compound, symmetry, case, functional, remark, longitudinal sound speed in the polycrystalline material [km s⁻¹], polycrystalline shear wave velocity [km s⁻¹], Debye temperature from elastic constants [K], experiment
TaCrIrNi, Pmmm, -, LDA, -, 5.575, 3.008, 426.2, -
IrFeZn6 intermetallic, Pmm2, -, PBEsol, not the ground state, 4.550, 2.296, 324.9, -
tungsten palladium gallium sulfide (W4PdGaS8), F-43m, -, PBEsol, -, 4.611, 1.656, 214.3, -
TaW2 intermetallic, Fd-3m, -, MACE-MPA-0 (machine-learned potential), -, 4.843, 2.329, 301.0, -
lanthanum mercury oxide (La3HgO), Pm-3m, -, MACE-MPA-0 (machine-learned potential), -, 3.568, 1.848, 209.4, -
RhNiAl2 intermetallic, Fm-3m, -, MACE-MPA-0 (machine-learned potential), -, 6.198, 3.028, 431.1, -
cadmium oxide (CdO), Fm-3m, -, r2SCAN, -, 5.237, 2.581, 365.3, "Debye temperature 255 K (NaCl structure, diffraction, neutral-atom scattering factors, X-ray Debye-Waller factors)"
YPd2 intermetallic, Fd-3m, -, PBEsol, -, 4.718, 2.334, 296.8, -
Mg2SiSe4, Fd-3m, -, LDA, -, 4.996, 2.652, 316.6, -
Cu7Ag intermetallic, Fm-3m, with the lattice vectors of Pd7Ag, PET-OMAD-S (machine-learned potential), -, 3.076, 1.565, 212.9, -
SrB6, Pm-3m, -, r2SCAN, -, 9.519, 5.888, 882.9, Debye temperature 889 K
GaB2P3, Imm2, -, PBEsol, -, 8.635, 5.351, 729.3, -
Fe7Ga3, C2/m, -, PBEsol, -, 5.632, 2.765, 406.6, -
TiMnFeGa intermetallic, P-43m, -, MACE-MPA-0 (machine-learned potential), -, 5.710, 3.264, 459.7, -
Pt3Pb7 intermetallic, Im-3m, -, MACE-MPA-0 (machine-learned potential), -, 2.473, 0.961, 109.7, -
Ni3Co2 intermetallic, C2/c, -, PBEsol, -, 6.347, 3.363, 512.8, -
MoRuCo4 intermetallic, F-43m, -, PET-OMat-S (machine-learned potential), -, 5.377, 3.224, 464.1, -
Co5Pt6, Immm, -, PBEsol, -, 4.518, 2.297, 321.0, -
half-Heusler ErNiSb, F-43m, -, PET-OMat-S (machine-learned potential), -, 4.379, 2.608, 312.0, -
Fe4Pt3Ni intermetallic, Pmmm, -, HSE06, -, 4.441, 2.143, 299.7, -
Cu3Mg intermetallic, Pm-3m, -, SevenNet-0 (machine-learned potential), -, 4.500, 2.120, 299.9, -
ZrTi2Pt2NiGe3, P1, "P1 ordering, 56% unlike pairs", PBEsol, -, 5.241, 2.755, 356.2, -
zincblende MnN, F-43m, -, SevenNet-0 (machine-learned potential), -, 5.693, 1.534, 243.3, -
Mn5Co6Ga intermetallic, Cmmm, -, r2SCAN, -, 6.536, 3.772, 553.6, -